First-principles data

SrPb4S5 (space group Immm, #71) by PBEsol => directional harmonic mean hole mass ⟨1/mh*⟩⁻¹ 0.196 m0, GH 31.61 GPa, polycrystalline Young's modulus (Hill) 80.43 GPa, Γ-point frequency of the computational cell's topmost phonon branch 235.6 1/cm, Poisson's ratio (Voigt–Reuss–Hill average) 0.272, vL (polycrystal) 3.827 km/s
Na2Ga2TeSe3 (space group C2, #5) by r2SCAN => directional harmonic mean hole mass ⟨1/mh*⟩⁻¹ 0.508 m0
PbCd4SeTe4 (space group R3m, #160) by rev-vdW-DF2 => directional harmonic mean hole mass ⟨1/mh*⟩⁻¹ 0.260 m0
CdMg2S2Se (space group Imm2) by r2SCAN (remark: doubtful) => directional harmonic mean hole mass ⟨1/mh*⟩⁻¹ 0.867 m0
LiAlC (space group F-43m, #216) by TM => directional harmonic mean hole mass ⟨1/mh*⟩⁻¹ 0.432 m0
Sr3CaS2O2 (space group P4/mmm, #123) by PBEsol => directional harmonic mean hole mass ⟨1/mh*⟩⁻¹ 0.751 m0, GH 43.95 GPa, polycrystalline Young's modulus (Hill) 107.8 GPa, Γ-point frequency of the computational cell's topmost phonon branch 326.3 1/cm, Poisson's ratio (Voigt–Reuss–Hill average) 0.227, vL (polycrystal) 5.688 km/s
KRbS (space group P42/mmc) by MN15-L => directional harmonic mean hole mass ⟨1/mh*⟩⁻¹ 2.824 m0
BeHg2Cd2S5 (space group Imm2, #44) by r2SCAN => directional harmonic mean hole mass ⟨1/mh*⟩⁻¹ 0.310 m0
LiZrRhSn (space group F-43m, #216) by WC => directional harmonic mean hole mass ⟨1/mh*⟩⁻¹ 0.951 m0
Rb2NaIrCl6 (space group I4/m) by PBEsol (remark: doubtful) => directional harmonic mean hole mass ⟨1/mh*⟩⁻¹ 2.382 m0
CdZn3Se3Te (space group P3m1, #156) by mBJ => directional harmonic mean hole mass ⟨1/mh*⟩⁻¹ 0.413 m0
KRbLiVTe4 (space group I-4, #82) by PBEsol => directional harmonic mean hole mass ⟨1/mh*⟩⁻¹ 1.745 m0
CaSiTeO6 (space group P312) by PBEsol (remark: doubtful) => directional harmonic mean hole mass ⟨1/mh*⟩⁻¹ 3.803 m0
Mg4As2O (space group I4/mmm, #139) by WC (remark: doubtful) => directional harmonic mean hole mass ⟨1/mh*⟩⁻¹ 0.357 m0
BaSrZnSeO6 (space group F-43m, #216) by r2SCAN (remark: doubtful) => directional harmonic mean hole mass ⟨1/mh*⟩⁻¹ 1.239 m0
CuNb2O6 (space group P-1) by optPBE-vdW (remark: not the ground state; doubtful: the gap is so narrow that the bands may be inverted) => directional harmonic mean hole mass ⟨1/mh*⟩⁻¹ 1.312 m0
ScSeF (space group C2/m) by rVV10 => directional harmonic mean hole mass ⟨1/mh*⟩⁻¹ 0.756 m0, GH 25.43 GPa, polycrystalline Young's modulus (Hill) 68.15 GPa, Poisson's ratio (Voigt–Reuss–Hill average) 0.340
HfSn2Se6 (space group C2/m, #12) by SCAN+rVV10 => directional harmonic mean hole mass ⟨1/mh*⟩⁻¹ 0.437 m0
MgHgZn2Te4 (space group I-4, #82) by PBEsol => directional harmonic mean hole mass ⟨1/mh*⟩⁻¹ 0.176 m0, GH 17.33 GPa, polycrystalline Young's modulus (Hill) 45.97 GPa, second-order elastic constant C11 59.40 GPa, second-order elastic constant C12 37.36 GPa
Ge9Si5 (space group R3m, #160) by LDA => directional harmonic mean hole mass ⟨1/mh*⟩⁻¹ 0.109 m0
CsInS2 (space group I-4m2, #119) by LMBJ (remark: doubtful) => directional harmonic mean hole mass ⟨1/mh*⟩⁻¹ 1.727 m0
Sr5S4Se (space group C2/m) by PBEsol => directional harmonic mean hole mass ⟨1/mh*⟩⁻¹ 0.488 m0, GH 33.37 GPa, polycrystalline Young's modulus (Hill) 82.32 GPa, Poisson's ratio (Voigt–Reuss–Hill average) 0.233, vL (polycrystal) 4.935 km/s, S-wave velocity of the polycrystalline material 2.911 km/s
Cd2AsI (space group I-42d, #122) by r2SCAN-L => directional harmonic mean hole mass ⟨1/mh*⟩⁻¹ 0.698 m0
Ca2Al3InO8 (space group Pm) by rMS-RPBEl (remark: doubtful) => directional harmonic mean hole mass ⟨1/mh*⟩⁻¹ 1.446 m0
NiY2GeO6 (space group R-3, #148) by r2SCAN (remark: doubtful) => directional harmonic mean hole mass ⟨1/mh*⟩⁻¹ 1.426 m0
Ba2PBr (space group R-3m, #166) by PBEsol (remark: doubtful) => directional harmonic mean hole mass ⟨1/mh*⟩⁻¹ 1.222 m0
Ca2TiSnO6 (space group Fm-3m, #225) by MS2 (remark: doubtful) => directional harmonic mean hole mass ⟨1/mh*⟩⁻¹ 1.127 m0
K3NaH2O2Cl2 (space group Pm) by HSE06 => directional harmonic mean hole mass ⟨1/mh*⟩⁻¹ 2.760 m0
LuScO3 (space group P21/m) by PBEsol => directional harmonic mean hole mass ⟨1/mh*⟩⁻¹ 1.015 m0
Hg2Mg2STe2Se (space group Amm2) by MS0 => directional harmonic mean hole mass ⟨1/mh*⟩⁻¹ 0.219 m0
Sr6Te3S2Se (space group C2, #5) by r2SCAN => directional harmonic mean hole mass ⟨1/mh*⟩⁻¹ 0.477 m0, Γ-point frequency of the computational cell's topmost phonon branch 206.8 1/cm, mixing enthalpy with respect to C2/m Sr6S5Se and C2/m Sr6Te5Se 38.35 meV/atom
CsLiMgO2 (space group C2/m, #12) by vdW-DF-cx (remark: doubtful) => directional harmonic mean hole mass ⟨1/mh*⟩⁻¹ 3.443 m0